{"formula": "BaCu2Al3 intermetallic", "sg": "P6/mmm", "xc": "HSE06", "DOS near EF (about ±0.4 eV) [states/eV per atom]": 0.296}
{"formula": "scheelite-type strontium tungstate", "case": "Se incorporated on the W sublattice (Se_W), 1-in-4 replacement", "xc": "r2SCAN", "a [Å]": 5.402, "length of lattice vector c [Å]": 12.00, "avg. dopant–NN distance (4 neighbors) [Å]": 1.661, "relative change in volume per atom [%]": -1.042}
{"formula": "SrIrZn2 intermetallic", "sg": "P6_3/mmc", "case": "(10-10)-oriented surface, thickness t = 7.4 Å", "xc": "SevenNet-l3i5 (machine-learned potential)", "surface energy per unit area [J/m^2]": 0.75}
{"formula": "Ti2Ag intermetallic", "sg": "I4/mmm", "case": "In incorporated on the Ti sublattice (In_Ti), 1-in-18 replacement", "xc": "PBEsol", "DOS near EF (about ±0.4 eV) [states/eV per atom]": 0.788}
{"formula": "lithium calcium iodide Li2CaI4", "sg": "C2/m", "xc": "LAK", "electron effective mass [m_0]": 0.80}
{"formula": "InGa6P3As4", "sg": "P1", "case": "neutral Ga monovacancy (V_Ga) (site 3 of 6), vs. pure elements, 28 atoms/cell", "xc": "PBEsol", "formation energy [eV]": 3.34}
{"formula": "In4AlPSb4", "sg": "R3m", "case": "neutral P on the In site (P_In) (site 2 of 4), vs. pure elements, 30 atoms/cell", "xc": "PBEsol", "formation energy [eV]": 2.12}
{"formula": "scandium cobalt silicide Sc3Co2Si4", "sg": "C2/m", "xc": "PBEsol", "remark": "without LO-TO splitting", "ω_max(Γ) [cm^-1]": 448}
{"formula": "tantalum niobium germanide TaNb2Ge6", "sg": "C222", "xc": "BEEF-vdW", "DOS near EF (about ±0.2 eV) [states/eV per atom]": 0.419}
{"formula": "MgCd3STe3", "sg": "P3m1", "xc": "r2SCANh", "calculated maximum gap around the Fermi energy [eV]": 1.792, "calculated energy of the lowest unoccupied state relative to the highest occupied state [eV]": 1.792}
{"formula": "Y4PdNi intermetallic", "sg": "C2/c", "xc": "AM05", "DOS near EF (about ±0.4 eV) [states/eV per atom]": 1.228}
{"formula": "TiCr2Mn intermetallic", "sg": "F-43m", "case": "neutral Mn on the Cr site (Mn_Cr) (next to 4 Cr and 4 Mn), vs. pure elements, 32 atoms/cell", "xc": "AM05", "remark": "doubtful: it includes the strain energy of another functional's geometry", "formation energy [eV]": -0.06}
{"formula": "potassium tantalate", "sg": "R-3", "case": "(11-20)-oriented surface, thickness t = 8.1 Å", "xc": "PBEsol", "electron affinity (EA) [eV]": 2.35}
{"formula": "Na2UO4", "sg": "Pbam", "case": "(100) surface, 5.7 Å film", "xc": "HSE06", "calculated lowest direct bandgap [eV]": 4.048}
{"formula": "PdCu4Zn5 intermetallic", "case": "(110)-oriented film, ca. 8 Å thick, outermost zinc exchanged for magnesium", "xc": "HSE06", "vacuum work function [eV]": 3.97}
{"formula": "gold indium antimonide Au3InSb2", "sg": "I4/mmm", "case": "(110)-oriented surface, thickness t = 11.2 Å", "xc": "MACE-MPA-0 (machine-learned potential)", "surface energy per unit area [J/m^2]": 0.29}
{"formula": "PbO2", "sg": "C2/m", "case": "(110) surface, 8.8 Å film", "xc": "PBEsol", "electron affinity (EA) [eV]": 6.49}
{"formula": "HgAlSCl", "sg": "P3m1", "case": "(11-20)-oriented surface, thickness t = 5.4 Å", "xc": "HSE06", "calculated band gap [eV]": 3.33}
{"formula": "CuAgCdSiTe4", "sg": "C2", "xc": "PET-OMat-S (machine-learned potential)", "V/N [Å³ per atom]": 30.5}
{"formula": "Cu5Al4 intermetallic", "sg": "I4/mmm", "case": "(110)-oriented surface, thickness t = 5.6 Å", "xc": "r2SCAN", "remark": "doubtful: the k-mesh, or the interpolation on it, may be too coarse", "vacuum work function [eV]": 4.37}
{"formula": "titanium niobium silicide TiNbSi4", "sg": "C2/m", "case": "(100)-oriented surface, thickness t = 13.6 Å", "xc": "PBEsol", "DOS near EF (about ±0.2 eV) [states/eV per atom]": 0.574}
{"formula": "CuBSSe", "sg": "I212121", "case": "Al substituting for B, 1 in 10", "xc": "DD-r2SCANH", "calculated maximum gap around the Fermi energy [eV]": 2.670, "calculated energy of the lowest unoccupied state relative to the highest occupied state [eV]": 2.670}
{"formula": "Zr2Fe3Ge", "sg": "P63/mmc", "case": "neutral Zr vacancy, 36-atom cell", "xc": "MS-B86bl", "DOS near EF (about ±0.4 eV) [states/eV per atom]": 0.608, "near-EF spin polarization [%]": -16.69, "net spin magnetic moment per cell [μB]": 27.5, "largest atomic spin magnetic moment [μB]": 2.034}
{"formula": "IrPTe", "sg": "Pca2_1", "case": "(010)-oriented surface, thickness t = 18.2 Å", "xc": "rev-vdW-DF2", "electron affinity (EA) [eV]": 4.59}
{"formula": "magnesium molybdenum nitride Mg3MoN4", "sg": "C2/m", "case": "neutral N monovacancy (V_N) (site 2 of 3), supercell of 48 atoms", "xc": "HSE06", "calculated energy of the lowest unoccupied state relative to the highest occupied state [eV]": 1.339, "net spin magnetic moment per cell [μB]": 1}
{"formula": "cadmium pyrotantalate", "sg": "C2/m", "xc": "mBJ", "calculated band gap [eV]": 5.14, "lab value": "Cd2Ta2O7 (Fd-3m): band gap 3.35 eV"}
{"formula": "Tc2P3", "case": "(100) film, about 10 Å thick, with Sb for the outermost P", "xc": "HSE12", "calculated band gap [eV]": 0.00}
{"formula": "Ti4CoIr3Ge4", "sg": "Pm", "xc": "PBEsol", "DOS near EF (about ±0.4 eV) [states/eV per atom]": 0.707, "energy of mixing ΔE_mix (reference states: TiIrGe and TiCoGe, both in space group Pnma) [meV/atom]": 4.610}
{"formula": "CoNi2 intermetallic", "sg": "P-3m1", "case": "(0001)-oriented surface, thickness t = 6.0 Å", "xc": "WC", "total magnetic moment per atom [μB per atom]": 1.06}
{"formula": "two-layer pseudowollastonite (CaSiO3)", "sg": "C2/c", "case": "Lu substituting for Ca (site 2 of 2), 1 in 6", "xc": "LDA", "remark": "doubtful: it includes the strain energy of another functional's geometry", "energy of substitution [eV]": 1.73}
{"formula": "TiIr2 intermetallic", "sg": "Cmmm", "case": "(010)-oriented surface, thickness t = 11.8 Å", "xc": "r2SCAN", "nearest-neighbor distance averaged over all atoms [Å]": 2.665, "slab thickness between the outermost nuclei [Å]": 9.788, "smallest interatomic separation [Å]": 2.634}
{"formula": "NaPoSe2", "sg": "I41/amd", "case": "neutral Se-on-Na antisite, 32-atom cell", "xc": "BEEF-vdW", "remark": "doubtful", "DOS near EF (about ±0.4 eV) [states/eV per atom]": 0.256}